DFT results

1. Si(CH3)3(OH)(a) → Si(CH3)3(a) + OH(a) on the molybdenum (110) surface: rev-vdW-DF2 length of the breaking Si-O bond in the transition state 1.81 angstrom, absolute value of the transition-state imaginary frequency, frozen slab 110 1/cm, net QTAIM charge on the adsorbate in the transition state -0.29 e, ΔE_ZPE‡ for the forward reaction -0.03 eV